Within PBEsol, Ge substituting for As (9-fold site) in YRu6As4 in P-6m2 (1 in 12) is found to have a substitution energy E$_{sub}$ of 0.22 eV.
The (100) surface plane of FePd$_{2}$Cu in I4/mmm (slab thickness = 9.7 Å) was studied in r2SCAN, where its work function Φ equals 4.55 eV.
Ta3WSe8 in Cm was studied in r2SCAN (remark: doubtful: it includes the strain energy of another functional's geometry), where its ΔE$_{f}$ equals -0.84 eV/atom.
ZrHf$_{2}$Se$_{6}$ in P-31m was studied in r²SCAN+D3(BJ), where its reciprocal of the direction-averaged inverse hole effective mass equals 0.547 mₑ, its VRH shear modulus G equals 24.63 GPa, its Hill Young's modulus E$_{H}$ equals 59.88 GPa, its C11 equals 124.3 GPa, its C12 equals 24.91 GPa and its C13 equals 8.56 GPa.
Ge substituting for Ga (site 2 of 3) in In5Ga3P4As4 in Cm (1 in 6) was studied in HSE06, where its calculated maximum bandgap in the neighbourhood of the Fermi energy equals 0.315 eV and its calculated energy separation between the highest filled and lowest empty states equals 0.000 eV.
Within MEAM (force field), the (11-20) surface plane of Mn$_{3}$Fe$_{3}$Co in R3m (slab thickness = 6.1 Å) (remark: not the ground state) is found to have a surface formation energy of 1.94 J/m^2.
Antimony replacing aluminum ($\mathrm{Sb_{Al}}$) (next to 6 Al and 6 Co) in Co$_{2}$Al$_{5}$ in P6$_{3}$/mmc (1 out of 20) was studied in r2SCAN, where its lattice parameter along the a axis equals 7.712 Å, its unit cell dimension c equals 7.512 Å, its doped-site bond distance d$_{avg}$, averaged over the 12 nearest neighbours equals 2.651 Å and its atomic volume change ΔΩ/Ω$_{0}$ equals 2.499 %.
Within r2SCAN, TiAlO3 in No. 62 is found to have a mean bond length at the Ti site for 6-fold coordination of 2.134 Å.
Fe$_{5}$B$_{2}$Si in I4/mcm was studied in HISS, where its DOS near E$_{F}$ (about ±0.4 eV) equals 0.266 states/eV per atom, its spin polarisation in the vicinity of the Fermi level equals -29.48 % and its largest local magnetic moment (spin contribution) equals 2.938 Bohr magnetons.
Si$_{2}$GeC$_{3}$ in Cm was studied in PBEsol, where its mean atomic volume equals 10.8 Å3/atom.
Within HISS, Mg$_{4}$IrPtAl$_{2}$ in P-6m2 is found to have a DOS near E$_{F}$ (about ±0.4 eV) of 0.387 states/eV per atom.
Ni substituting for Rh in C15 LaRh2 in Fd-3m (1 in 16) was studied in PBEsol, where its substitution energy E$_{sub}$ equals 0.28 eV.
In4P2AsSb in Cm was studied in r2SCAN, where its lattice parameter along the a axis equals 7.484 Å, its lattice parameter b equals 4.323 Å and its unit cell dimension c equals 28.48 Å.
Within PET-OMat-S (machine-learned potential), Zn$_{2}$Sn$_{2}$AsSb$_{3}$ in C2 is found to have a ΔE$_{f}$ of -0.08 eV/atom.
The (10-11) surface of Ti2Ta in P6/mmm (9.1 Å film) was studied in r2SCAN (remark: doubtful: the cells may differ in a second way, such as a distortion that only some of them made, so their differences needn't come from the stated change), where its surface formation energy equals 2.25 J/m^2.
Within AM05, a neutral vacancy on the nickel sublattice ($\mathrm{V_{Ni}}$) in Hf$_{2}$NiAl$_{3}$ in P6$_{3}$/mmc (36-atom supercell, elemental reference states) (remark: doubtful: it includes the strain energy of another functional's geometry) is found to have a formation energy of 2.85 eV.